{"compound": "ML HfSe₂/Pd(110) interface", "method": "r2SCAN+rVV10 with HSE06 band edges", "remark": "this method failed a lab check: a barrier's change between two contacts, against spectra", "electron barrier [eV]": 0.403, "hole barrier [eV]": 0.733}
{"compound": "Ag(111)/ZnTiO₃(10−14) interface", "method": "r2SCAN+rVV10 with HSE06 band edges", "electron barrier [eV]": 1.29}
{"compound": "α-FeSi2 on Si(001), with segregated Sn", "method": "r2SCAN with HSE06 band edges", "remark": "this method failed its lab check", "electron barrier [eV]": 0.70, "hole barrier [eV]": 0.42}
{"compound": "Pm-3n Nb3Au(111) on P21/m V2O5(001)", "method": "r2SCAN+rVV10 with HSE06 band edges", "remark": "this method failed a lab check: a barrier's change between two metals on one substrate", "electron barrier [eV]": 0.27, "hole barrier [eV]": 2.56}